harmonic transition-state theory on RPBE//rev-vdW-DF2 predicts that the dissociation of adsorbed Ta(CH3O)5(NH2) to adsorbed Ta(CH3O)5 and NH2 on N-terminated ε-TaN(10-11) has a log10 of the rate constant of the forward reaction in s⁻¹ at 200 °C of 9.9, a log10 of the rate constant of the forward reaction in s⁻¹ at 300 °C of 10.4, a log10 of the rate constant of the forward reaction in s⁻¹ at 400 °C of 10.8 and a log10 of the reverse rate coefficient in s⁻¹ per surface site at 300 °C, for unit coverages of the reacting species of -12.2.
harmonic transition-state theory on optB88-vdW//rev-vdW-DF2 predicts that the reaction Rh(C2H4)2(acac)* → Rh(C2H4)(acac)* + C2H4* on Rh(111) precovered with 11.4 Al per nm² (1.57 nm² cell, acac: acetylacetonate) (remark: the same calculation in rev-vdW-DF2 missed its lab check on clean surfaces' barriers; the surface itself rearranges; it may split as it lands; the layer has a lower arrangement that the search missed; the barrier may be far too high, as the path may not begin at the reactant's lowest pose; the search may have missed a lower arrangement of the layer; may be too fast, as any rise to the separated fragments isn't counted) has a log10 of the rate constant of the forward reaction in s⁻¹ at 200 °C of 1.7, a log10 of the rate constant of the forward reaction in s⁻¹ at 300 °C of 3.9 and a log10 of the rate constant of the forward reaction in s⁻¹ at 400 °C of 5.4.